First-principles data

| Compound | Symmetry | Case | Method | Result |
|---|---|---|---|---|
| AuNiHf₂ | P4mm | - | SevenNet-0 (machine-learned potential) | mean atomic volume 18 Å3/atom |
| Al₃In₄As₂Sb₅ | R3m | uniaxially strained by +3% along [0001], zero transverse strain | MACE-MPA-0 (machine-learned potential) | lowest optical phonon frequency at Γ (imaginary shown as negative) 21.74 1/cm |